Computed values

[transition-state theory on r2SCAN+rVV10 (no better than guessing on published processes)] amorphous Si3N4 with 4.3 NH2 and 4.3 NH per 100 Å² versus amorphous SiO2 with 4.1 OH per 100 Å², initial uptake of Hf(NO3)4 with no inhibitor, p_precursor = 10 Pa (remark: this method missed its lab check on sticking probabilities; first steps on ideal surfaces, not a film's selectivity; one patch of a glass that a learned potential made; the slab has a lower form; this approach missed its lab check on selectivity; uptake on Si3N4 may be too high): log10(R_Si3N4/R_SiO2) for uptake at 250 °C = 1.9, log10(R_Si3N4/R_SiO2) for uptake at 350 °C = 1.5